gaseous SnF2Cl (name: chlorodifluorotin) was studied in r2SCAN-D4//ωB97X-D3(BJ) (remark: not checked against measurements), where its VIE equals 10.48 eV, its adiabatic ionization energy equals 9.62 eV, its EA_v equals 3.26 eV, its adiabatic electron affinity E<sub>ea</sub> equals 3.98 eV and its anion vertical electron detachment energy (VEDE) equals 4.36 eV.
gaseous LaO(OH) (name: hydroxooxolanthanum) was studied in r2SCAN-D4//ωB97X-D3(BJ) (remark: not checked against measurements), where its VIE equals 8.28 eV, its adiabatic ionization energy equals 8.06 eV, its EA_v equals 0.64 eV, its adiabatic electron affinity E<sub>ea</sub> equals 0.64 eV and its anion vertical electron detachment energy (VEDE) equals 0.75 eV.
Within r2SCAN-D4//ωB97X-D3(BJ), gaseous WO2(NEtMe)2 (name: bis(ethylmethylamido)dioxotungsten) (remark: not checked against measurements) is found to have a VIE of 7.82 eV, an adiabatic ionization energy of 7.70 eV, an adiabatic electron affinity E<sub>ea</sub> of 0.37 eV and an anion vertical electron detachment energy (VEDE) of 1.31 eV.
gaseous ZrF2(NH2) (name: amidodifluorozirconium) was studied in B2GP-PLYP-D3(BJ)//ωB97X-D3(BJ) (remark: not checked against measurements), where its VIE equals 7.22 eV, its adiabatic ionization energy equals 7.08 eV, its EA_v equals 0.59 eV, its adiabatic electron affinity E<sub>ea</sub> equals 0.65 eV and its anion vertical electron detachment energy (VEDE) equals 0.65 eV.
Within r2SCAN-D4//ωB97X-D3(BJ), gaseous SnMe3(CH2Ph) (name: (benzyl)trimethyltin) (remark: not checked against measurements) is found to have a VIE of 7.74 eV and an adiabatic ionization energy of 7.23 eV.
Within r2SCAN-D4//ωB97X-D3(BJ), gaseous GaCl(OH2) (name: aquachlorogallium) (remark: not checked against measurements) is found to have a VIE of 9.24 eV, an adiabatic ionization energy of 8.50 eV, an adiabatic electron affinity for forming the anion as weakly bound fragments of 0.44 eV and a vertical photodetachment energy of the anion (loosely associated fragments) of 0.92 eV.
gaseous MoMeF (name: fluoro(methyl)molybdenum) was studied in ωB97M-V//ωB97X-D3(BJ) (remark: not checked against measurements), where its VIE equals 8.04 eV, its adiabatic ionization energy equals 7.93 eV and its EA_v equals 0.70 eV.
Within r2SCAN-D4//ωB97X-D3(BJ), gaseous GeH2(OH) (name: dihydrido(hydroxo)germanium) (remark: not checked against measurements) is found to have a VIE of 8.58 eV, an adiabatic ionization energy of 7.64 eV, an EA_v of 0.84 eV, an adiabatic electron affinity E<sub>ea</sub> of 1.61 eV and an anion vertical electron detachment energy (VEDE) of 2.35 eV.
gaseous Rh(OMe)2 (name: dimethoxorhodium) was studied in ωB97M-V//ωB97X-D3(BJ) (remark: not checked against measurements), where its VIE equals 8.69 eV, its adiabatic IP (cation undergoes rearrangement) equals 6.99 eV, its EA_v equals 0.98 eV, its adiabatic electron affinity EA_ad (anion undergoes rearrangement) equals 1.77 eV and its vertical detachment energy (VDE) of the structurally rearranged anion equals 2.19 eV.
Within ωB97M-V//ωB97X-D3(BJ), gaseous GaMeF (name: fluoro(methyl)gallium) (remark: not checked against measurements) is found to have a VIE of 8.35 eV, an adiabatic ionization energy of 7.27 eV, an EA_v of 1.28 eV, an adiabatic electron affinity E<sub>ea</sub> of 1.65 eV and an anion vertical electron detachment energy (VEDE) of 1.87 eV.
gaseous TaI2 (name: tantalum diiodide) was studied in r2SCAN-D4//ωB97X-D3(BJ) (remark: not checked against measurements; a ground state's spin is unsure), where its VIE equals 7.47 eV, its adiabatic ionization energy equals 7.27 eV and its adiabatic electron affinity E<sub>ea</sub> equals 1.54 eV.
Within ωB97M-V//ωB97X-D3(BJ), gaseous Co(SiCl3)(CO)4 (name: tetracarbonyl(trichlorosilyl)cobalt) (remark: not checked against measurements; the double hybrid and the other functionals disagree) is found to have a VIE of 8.84 eV, an adiabatic ionization energy of 7.93 eV, an EA_v of 0.59 eV, an adiabatic electron affinity E<sub>ea</sub> of 1.46 eV and an anion vertical electron detachment energy (VEDE) of 2.46 eV.
gaseous WF5(SMe) (name: pentafluoro(methanethiolato)tungsten) was studied in ωB97M-V//ωB97X-D3(BJ) (remark: not checked against measurements), where its VIE equals 10.33 eV, its adiabatic ionization energy equals 9.37 eV, its EA_v equals 2.77 eV, its adiabatic electron affinity E<sub>ea</sub> equals 3.28 eV and its anion vertical electron detachment energy (VEDE) equals 3.69 eV.
Within CCSD(T)//ωB97X-D3(BJ), gaseous Bi(OMe)3 (name: trimethoxobismuth) (remark: not checked against measurements) is found to have a VIE of 9.86 eV, an adiabatic ionization energy of 8.98 eV, an adiabatic electron affinity E<sub>ea</sub> of 0.66 eV and an anion vertical electron detachment energy (VEDE) of 2.28 eV.
Within B2GP-PLYP-D3(BJ)//ωB97X-D3(BJ), gaseous Mo(Me-amd) (name: (N,N'-dimethylacetamidinato)molybdenum) (remark: not checked against measurements) is found to have a VIE of 5.61 eV and an adiabatic ionization energy of 5.10 eV.
Within PBE0-D3(BJ)//ωB97X-D3(BJ), gaseous HfCp2 (name: bis(cyclopentadienyl)hafnium) (remark: not checked against measurements; a ground state's spin is unsure) is found to have a VIE of 5.50 eV, an adiabatic ionization energy of 5.31 eV and an EA_v of 0.23 eV.